Calculated properties

Compound & Symmetry & Case & Functional & Result \\
\hline
C$_{12}$H$_{12}$ErNaO$_{12}$ & #20 & - & r²SCAN+rVV10 & E$_{exf}$ (unrelaxed layer) 247.9 meV Å⁻²; d$_{interlayer}$ (bulk) 15.11 angstrom; minimum interatomic separation between neighbouring layers 1.60 angstrom \\
SrSc2O4 & Pnma & (101) surface, ending in half a plane of O over Sc, from the bulk band edges & HSE06 & ionization energy 6.90 eV \\
Bi2OS2 & P4/nmm & (101) surface, ending in BiS over O & r²SCAN+rVV10 & lowest empty surface level below the bottom of the conduction band 0.49 eV; mean in-plane tensile surface stress 0.8 N/m \\
Ba2Nb2O7 & Cmc21 & (010) surface, ending in O over BaO, from the bulk band edges & r2SCAN & ionization energy 6.85 eV \\